Simulation summary

We ran DFT (r2SCAN) on chalcopyrite CdSnP2 (I-42d) and found that its a-axis lattice thermal conductivity at 300 K (r2SCAN, phonon BTE) is 16.98 W/(m K), its b-axis lattice thermal conductivity at 300 K from the Boltzmann transport equation with r2SCAN is 16.98 W/(m K), its lattice thermal conductivity κ<sub>L</sub> in the c direction at 300 K from the phonon BTE with the r2SCAN functional is 17.71 W/(m K), its thermal-conductivity-weighted median phonon mean free path at 300 K from r2SCAN BTE calculations is 334.2 nm, its direction-averaged phonon thermal conductivity of the isotopically pure crystal at 300 K from the Boltzmann transport equation with r2SCAN is 17.98 W/(m K) and its proportion of heat-carrying phonon scattering due to four-phonon interactions in an r2SCAN BTE calculation at 300 K is 16.1 %. Experiment gives CdSnP2 (I-42d) a thermal conductivity of 14 W/(m K) (chalcopyrite, 300 K).
We ran Boltzmann equation in r2SCAN on HfAsSe (No. 71) and found that its r2SCAN BTE coherent share of κ<sub>lat</sub> at 300 K is 0.84 % and its mean fractional phonon linewidth at T = 300 K from r²SCAN Boltzmann transport calculations is 0.46 %.
When Fe2IrGa (F-43m) is calculated with DFT (r2SCAN), the mass density is 11.97 g/cc, the ΔE vs. competing phases is 22 meV per atom, the crystal binding energy relative to isolated atoms is 5.08 eV atom⁻¹ and the electronic DOS g(E<sub>F</sub>) is 0.63 per eV per atom.
We ran DFT (r2SCAN) on In<sub>4</sub>Se<sub>3</sub> (No. 58) and found that its calculated Kane energy at the minimum direct band gap is 1.83 eV.
We ran DFT (r2SCAN) on the (151) surface of Mg2ZrIn3 (Cmmm) and found that its work function is 3.84 eV.
When the (20-1) surface of V3Te4 (C2/m) is calculated with DFT (r2SCAN), the work function is 4.91 eV.
We ran r2SCAN+U on SrMn(SeO<sub>3</sub>)<sub>2</sub> (No. 14) and found that its modulus of rigidity (G) is 19 GPa and its Young modulus is 48 GPa.
When haydeeite (Cu<sub>3</sub>Mg(OH)<sub>6</sub>Cl<sub>2</sub>) is calculated with Boltzmann equation in the hybrid HSE06+D3 (remark: without scattering by spins), the ratio of maximum to minimum directional lattice thermal conductivity at 300 K from the Boltzmann transport equation with HSE06 is 2.68, the HSE06-BTE phonon thermal conductivity at 300 K, minimised over all directions is 2.25 W/(m K) and the average lattice thermal conductivity at 300 K (HSE06) is 4.8 W/(m K).
When AlSiTe (No. 166) is calculated with r2SCAN+rVV10, the highest principal lattice thermal conductivity (LTC) at 300 K from an r2SCAN phonon BTE calculation is 31.46 W/(m K).
We ran DFT (r2SCAN) on the (1 0 0) face of Mn<sub>3</sub>Au<sub>11</sub> (No. 12) and found that its work function is 4.81 eV.
We ran DFT (PBEsol) on Ca<sub>5</sub>GeSi<sub>2</sub> (No. 140) (wavelength: 555, thickness: 200) and found that its b* is 4, its C* is 4, its integrated solar absorptance A<sub>sol</sub> of an optically flat surface is 52 %, its luminous transmittance in daylight (200 nm film) is 0.00 %, its photon-energy span of the hyperbolic band is 0.00 eV and its variation of reflectance R with polarisation at 555 nm is 0 points.
We ran r2SCAN+DMFT at 600 K with no U on the anions on Li5MoO5 (C2/m) and found that its ratio of DMFT to DFT optical spectral weight up to 0.5 eV is 78 %, its daylight transmittance at a film thickness of 10 nm from dynamical mean-field theory is 95.4 %, its DMFT solar absorptance of a flat metal surface is 78 %, its absorption coefficient at a wavelength of 633 nm from dynamical mean-field theory is 1.5 per μm, its reflectance at a wavelength of 633 nm from dynamical mean-field theory is 9 % and its PM-phase bandgap E<sub>g</sub> in the DMFT calculation of optical spectra is 0.0 eV.
When BaCaPb (Pnma) is calculated with r2SCAN+rVV10, the total magnetic moment per atom is 0.00 μB per atom.
We ran r2SCANh on BaGa<sub>2</sub>GeS<sub>6</sub> (No. 1) and found that its atomic volume is 23.6 Å3/atom.
When Fe3S (I-4) is calculated with DFT (r2SCAN), the mass density is 6.75 g/cc, the ΔE vs. competing phases is 191 meV per atom, the crystal binding energy relative to isolated atoms is 4.32 eV atom⁻¹ and the electronic DOS g(E<sub>F</sub>) is 0.35 per eV per atom. As measured, it has a density of 7.05 g/cm³ (298 K).
When Ag2HgSnTe4 (No. 121) is calculated with r2SCAN+rVV10, the atomic volume is 33.4 Å3/atom.